the gas-phase ion-pair formation e⁻ + HfMeCl3 → HfMeCl2⁺ + Cl⁻ + e⁻ was studied in ωB97M-V//ωB97X-D3(BJ) (remark: not checked against measurements), where its thermochemical onset at 0 K equals 9.09 eV. Within PBE0-D3(BJ)//ωB97X-D3(BJ), the gas-phase ion-pair formation e⁻ + BeMe → Be⁺ + CH3⁻ + e⁻ (remark: not checked against measurements) is found to have a thermochemical onset at 0 K of 11.42 eV. the gas-phase dissociative electron attachment e⁻ + AlMe(acac) → Al(acac) + CH3⁻ (acac: acetylacetonato) was studied in ωB97M-V//ωB97X-D3(BJ) (remark: not checked against measurements), where its thermochemical onset at 0 K equals 1.71 eV. the gas-phase dissociative ionization e⁻ + SnMeCl → SnCl⁺ + CH3 + 2 e⁻ was studied in B2GP-PLYP-D3(BJ)//ωB97X-D3(BJ) (remark: not checked against measurements), where its thermochemical onset at 0 K equals 9.45 eV. Within r²SCAN-D4//ωB97X-D3(BJ), the gas-phase ion-pair formation e⁻ + InMe(NH3) → InMe⁻ + NH3⁺ + e⁻ (remark: not checked against measurements) is found to have a thermochemical onset at 0 K of 10.00 eV. Within B2GP-PLYP-D3(BJ)//ωB97X-D3(BJ), TiH$_{2}$⁻ formation by electron attachment to gas-phase TiH$_{2}$F with loss of a neutral fluorine atom (remark: not checked against measurements; a ground state's spin is unsure) is found to have a thermochemical onset at 0 K of 5.81 eV. the gas-phase ion-pair formation e⁻ + SnCl2(NMe3) → SnCl2⁻ + NMe3⁺ + e⁻ was studied in ωB97M-V//ωB97X-D3(BJ) (remark: not checked against measurements), where its thermochemical onset at 0 K equals 7.29 eV. the gas-phase reaction e + TeOBr → TeO + Br⁺ + 2e was studied in CCSD(T)//ωB97X-D3(BJ) (remark: not checked against measurements), where its thermochemical onset at 0 K equals 13.67 eV. the gas-phase dissociative electron attachment e⁻ + Ga(NEt2) → Ga⁻ + NEt2 was studied in ωB97M-V//ωB97X-D3(BJ) (remark: not checked against measurements; an atom's spin-orbit lowering may be too small), where its thermochemical onset at 0 K equals 2.86 eV. Within ωB97M-V//ωB97X-D3(BJ), the gas-phase reaction e + Sc(OH) → Sc⁺ + OH + 2e (remark: not checked against measurements; unsure, as CCSD(T) disagrees; spin-contaminated) is found to have a thermochemical onset at 0 K of 11.31 eV. Within CCSD(T)//ωB97X-D3(BJ), the gas-phase dissociative electron attachment e⁻ + Si(SiMe3)Cl2 → Si(SiMe3)Cl⁻ + Cl (remark: not checked against measurements) is found to have a thermochemical onset at 0 K of 2.16 eV. the gas-phase ion-pair formation e⁻ + Pd(allyl)(NH2) → Pd(allyl)⁺ + NH2⁻ + e⁻ was studied in B2GP-PLYP-D3(BJ)//ωB97X-D3(BJ) (remark: not checked against measurements), where its thermochemical onset at 0 K equals 8.62 eV. Within r²SCAN-D4//ωB97X-D3(BJ), the NH$_{2}$⁺ + SnH$_{2}$(NH$_{2}$) + 2e⁻ fragmentation channel of gas-phase SnH$_{2}$(NH$_{2}$)$_{2}$ under electron impact (remark: not checked against measurements) is found to have a thermochemical onset at 0 K of 13.94 eV. Within B2GP-PLYP-D3(BJ)//ωB97X-D3(BJ), B(SiH$_{3}$)(g) + e⁻ → B(g) + SiH$_{3}$⁻(g) (remark: not checked against measurements; a structure keeps a stray imaginary mode) is found to have a thermochemical onset at 0 K of 1.18 eV. Within PBE0-D3(BJ)//ωB97X-D3(BJ), the gas-phase dissociative electron attachment e⁻ + PFBr2 → PBr2⁻ + F (remark: not checked against measurements) is found to have a thermochemical onset at 0 K of 3.02 eV. Within PBE0-D3(BJ)//ωB97X-D3(BJ), the gas-phase ion-pair formation e⁻ + Si(tBu)F3 → Si(tBu)F2⁺ + F⁻ + e⁻ (remark: not checked against measurements) is found to have a thermochemical onset at 0 K of 10.86 eV.